{"formula": "reaction Si2H6* → 2 SiH3* on Co/Si-terminated CoSi(100) precovered with 2.6 acac per nm²", "case": "1.56 nm² cell, acac: acetylacetonate", "xc": "optB88-vdW//rev-vdW-DF2", "remark": "not checked against measurements; the surface itself rearranges; the layer rearranges into a higher form than its reference, and a lower one may exist; it may split as it lands", "reaction energy (each species adsorbed separately) [eV]": -0.02}
{"formula": "indium zinc oxide (amorphous, 2 In per 1 Zn)", "case": "O atom (bonded to 4 Zn at 1.94 to 2.01 Å), defect-free, quenched sample 3", "xc": "HSE06 on r2SCAN geometries", "remark": "such values missed their lab check; a learned potential made the glass", "quadrupole coupling C_Q of ¹⁷O [MHz]": -2.17}
{"formula": "gadolinium-doped HfO₂ in the polar Pca2_1 phase, Gd on 6.25% of cation sites with compensating V_O on 1.56% of O sites", "case": "clamped to the polar phase's (001) plane at -1% biaxial strain, in its own lowest orientation, one quasi-random Hf30Gd2O63 cell", "xc": "DFT (LDA)", "remark": "not checked against measurements", "energy relative to the polar Pca21 film [meV per formula unit]": 0.0}
{"formula": "gaseous SbMe2(NHMe)", "case": "name: dimethyl(methylamido)antimony", "xc": "binary-encounter-Bethe (BEB) theory on G0W0 levels//ωB97X-D3(BJ)", "remark": "not checked against measurements", "total electron-impact ionization cross section at 10 eV [Å²]": 0.485, "total electron-impact ionization cross section at 12 eV [Å²]": 1.42, "total electron-impact ionization cross section at 15 eV [Å²]": 3.32, "total electron-impact ionization cross section at 20 eV [Å²]": 7.37, "total electron-impact ionization cross section at 30 eV [Å²]": 12.8, "total electron-impact ionization cross section at 50 eV [Å²]": 16.8}
{"formula": "MeOH adsorbed on AlN(10-10), with one NH2 on each top Al and one H on each top N", "case": "coverage 1.08 per nm², intact", "xc": "rev-vdW-DF2//r2SCAN+rVV10", "remark": "not checked against measurements", "adsorption energy (negative if bound) [eV]": -0.54}
{"formula": "an intermediate of the gas-phase silylation Rh(acac)(cod) + SiHCl3 → Rh(SiCl3)(cod) + Hacac", "case": "singlet, whose only reacting bonds are the old Rh-O and the new Rh-Si; Hacac: acetylacetone (enol), acac: acetylacetonate, cod: 1,5-cyclooctadiene", "xc": "PBE0-D3(BJ)//ωB97X-D3(BJ)", "remark": "not checked against measurements", "enthalpy at 298 K relative to the separated reactants [kJ/mol]": -9.4}
{"formula": "CuAl2", "sg": "I4/mcm", "case": "free-standing 1.12 nm thick (101) film, 18 atomic layers, both faces Al-terminated and cut 0.34 Å above the next Cu layer, with 4.3 O atoms/nm² adsorbed in an ordered layer on the top face, 300 K, current along [1-1-1]", "xc": "PBEsol on rescaled r2SCAN geometries", "remark": "not checked against measurements; for the clean film: partly reconstructed from the ideal cut", "ratio to the clean film's ballistic conductance (along the same crystal direction)": 0.844}
{"formula": "interstitial H in amorphous In-Ga-Zn oxide (In:Ga:Zn = 1:1:2)", "case": "mean over sites", "xc": "HISS + transition-state theory with r2SCAN prefactors", "remark": "a learned potential made the glass; not checked against measurements; in r2SCAN it would probably ionise first at some sites", "log10 of the lowest-barrier hop's rate per second (charge -1, H moves among the metals, at 100 °C)": 1.7}
{"formula": "gaseous PH(NMe2)", "case": "name: (dimethylamido)hydridophosphorus", "xc": "binary-encounter-Bethe (BEB) theory on G0W0 levels//ωB97X-D3(BJ)", "remark": "not checked against measurements", "electron energy at the peak of the ionization cross section [eV]": 68}
{"formula": "MoSi2", "sg": "P6222", "case": "(0001) surface, C40 structure, 19.7 Å slab, relaxed in the 1×1 cell, cut between atomic planes 2.19 Å apart, with Mo and Si outermost on both sides", "xc": "DFT-r2SCAN", "remark": "treated as a metal, though r2SCAN gives it a small gap", "work function [eV]": 4.09, "experiment": "MoSi2 (I4/mmm): work function = 4.73 eV"}
{"formula": "amorphous In-Ga-Zn-O (In:Ga:Zn = 5:1:3)", "case": "O atom (of a hydroxyl; neighbours Zn at 1.98 Å (which has 4 O), In at 2.23 Å (6 O); H at 0.980 Å; 0.98 Å from the defect) at interstitial H (charge -1; as a hydroxyl; nearest metals Zn at 2.4 Å, Zn at 2.5 Å, In at 2.7 Å, In at 3.0 Å and Zn at 3.1 Å)", "xc": "HSE06 ΔSCF on r2SCAN geometries", "remark": "a learned potential made the glass; it may ionize in a larger cell; metals trap two of the electrons, and in HSE06 such forms are almost never as stable as charge +1; without the cell's charged background, about 0.2 eV higher per unit of positive charge", "core-level O 1s binding-energy shift (relative to its element's mean in the defect-free film) [eV]": 0.41}
{"formula": "HfO₄Zr", "sg": "Pc, No. 7", "case": "Si_Hf-C_O complex, polar orthorhombic phase, Hf and Zr in alternate (001) planes, charge -1, spin 1/2, on the O site with 2 Hf and 2 Zr at a mean 2.19 Å, about C1 symmetry, nucleus: C with 1 Si at 1.87 Å, 2 Zr at 2.33 to 2.44 Å and 1 Hf at 2.35 Å, part of the defect and with the most spin", "xc": "PBEsol on HSE06 geometries", "remark": "this charge is never the stable one", "isotropic ¹³C hyperfine coupling a [MHz]": 52.8, "axial ¹³C hyperfine coupling b (A∥ = a + 2b) [MHz]": 54.5, "net spin on the atom (in its Voronoi cell) [electrons]": 0.645}
{"formula": "alpha-GaN", "case": "Mn_Ga-In_Ga complex, charge +2, spin 1, about C1 symmetry, nucleus: In with 4 N at 2.08 to 2.18 Å, part of the defect, 3.25 Å from the atom with the most spin", "xc": "r2SCAN on HSE06 geometries", "remark": "the isotropic part lacks core polarization", "isotropic ¹¹⁵In hyperfine coupling a [MHz]": 45.1, "axial ¹¹⁵In hyperfine coupling b (A∥ = a + 2b) [MHz]": 3.59}
{"formula": "α-cristobalite SiO₂(101) terminated by 4.9 non-geminal single silanol groups per nm²", "case": "reaction O-VOCl2* + H2O → O-VCl2(OH)2* (addition across a double bond; following O-H* + VOCl3 → O-VOCl2* + HCl; the grafted V is bonded to one O of the surface), 1.63 nm² cell", "xc": "rev-vdW-DF2//r2SCAN+rVV10", "remark": "not checked against measurements", "adsorption energy before reaction (negative if bound) [eV]": -0.70, "reaction energy (from the separated reactants to the product) [eV]": 0.37, "reaction energy (from the separated reactants to the product, at the best site found) [eV]": 0.17}
{"formula": "rock salt Zn0.67Mg0.33O with S on 4.17% of the anion sites", "case": "stress-free, one quasi-random Zn32Mg16O46S2 cell", "xc": "DFT-PBEsol", "remark": "not checked against measurements", "lattice constant a [Å]": 4.288}
{"formula": "diamond-cubic Ge", "case": "Os_Ge defect, in its lowest form at each charge", "xc": "DFT-HSE06", "transition level above the valence band top at -2% biaxial strain in the (001) plane in the most favourable orientation (0/-1) [eV]": 0.641}
{"formula": "Lu-doped antipolar orthorhombic Pbca ZrO₂ with 6.25% Lu on the cation sites and 1.56% charge-compensating O vacancies on the O sites", "case": "clamped to the polar phase's (001) plane at -2% biaxial strain, in its own lowest orientation, one quasi-random Zr30Lu2O63 cell", "xc": "HSE06 on r2SCAN+rVV10 geometries", "remark": "not checked against measurements", "highest filled level relative to the polar Pca21 film's (aligned at the anions) [eV]": -0.16, "lowest empty level relative to the polar Pca21 film's (aligned at the anions) [eV]": -0.06}
{"formula": "indium zinc oxide (amorphous, 1 In per 5 Zn)", "case": "Zn atom (bonded to 4 O; 3.38 Å from the defect) at an O vacancy (charge 0; the missing O was bonded to 1 In and 3 Zn; nearest metals Zn at 1.3 Å, Zn at 1.5 Å, Zn at 2.1 Å, In at 2.6 Å and In at 3.4 Å)", "xc": "LAK on r2SCAN geometries", "remark": "such values missed their lab check; a learned potential made the glass; includes a lasting rearrangement of the glass", "quadrupole coupling C_Q of ⁶⁷Zn [MHz]": 13.8}
{"formula": "bare β-Si3N4(0001)", "case": "surface Si atom (bonded to 3 N, and to O of the adsorbate; 0.3 Å below the adsorbate-free surface's top heavy atom) beside intact adsorbed dicobalt hexacarbonyl tert-butylacetylene, coverage 0.67 per nm²", "xc": "r2SCAN+rVV10", "remark": "the surface is metastable, as it has a lower form; partly dissociated, with a bond stretched by over 18%; at best metastable, as a reacted form is lower; a bond of the surface opens", "shortest bond length Si-N [Å]": 1.70, "longest bond length Si-N [Å]": 1.74, "bond length Si-O (to the adsorbate) [Å]": 1.65}
{"formula": "bare TiSi₂ (001) substrate (C54 phase)", "case": "surface Ti atom (bonded to H and 8 Si, and to C and Al of the adsorbate; level with the adsorbate-free surface's top heavy atom) beside reacted AlHMe2 (split into C2H6Al (on Si and Ti) and H (on Si and Ti)), coverage 0.64 per nm²", "xc": "RPBE ΔSCF on r2SCAN+rVV10 geometries", "remark": "its lab check passed, but had no case like this; the thin slab distorts; the surface is metastable, as it has a lower form; its calibration, in a metal, may not carry over; other products may be lower", "core-level Ti 2p3/2 binding energy (from the Fermi level, calibrated to one measured line) [eV]": 453.95}
{"formula": "W(110) with no preadsorbed species", "case": "band of the C-H stretch of CH bonded to two C and W (the highest in wavenumber of 3 such; 2 modes per cell) at the reacting site after the step aniline → NHPh* + H* (aniline dissociates at a bond to H), 1.1 nm² cell", "xc": "r2SCAN+rVV10", "remark": "such values missed their lab check in r2SCAN+rVV10; the product may have lower forms", "harmonic wavenumber of the band's lowest mode [cm-1]": 3150, "harmonic wavenumber of the band's highest mode [cm-1]": 3156}
{"formula": "antiferrodistortive O₃SrTi", "case": "Os_Ti defect, net spin 0 μB at charge +4 and 1 μB at charge +3", "xc": "HISS", "remark": "an unsure charge correction; depends on the cell's size; may include a distortion of the host itself; from an extrapolated curve; such barriers missed their lab check, and real ones can be far lower", "classical capture barrier from the configuration-coordinate curves (electron capture at charge +4) [eV]": 1.66}
{"formula": "indium zinc oxide (amorphous, 5 In per 1 Zn)", "case": "O atom (bonded to 2 In and 2 Zn; 3.02 Å from the defect) at interstitial H (charge -1; as H on metal; nearest metals In at 1.8 Å, Zn at 1.9 Å, In at 2.8 Å, Zn at 2.9 Å and In at 2.9 Å)", "xc": "DFT-r2SCAN", "remark": "such values missed their lab check; a learned potential made the glass; usually not the lowest form at this charge", "quadrupole coupling C_Q of ¹⁷O [MHz]": -2.46, "field-gradient asymmetry η": 0.65}
{"formula": "one additional Rh atom in a low-density amorphous SiO₂ network", "case": "charge -1, Fermi level at mid-gap, mean over cells' lowest sites", "xc": "r2SCAN+rVV10 on r2SCAN geometries", "remark": "not checked against measurements; the glass is a bond-switching model", "solution energy (against bulk Rh) [eV]": 5.36, "solution energy (against a free Rh atom) [eV]": -0.43}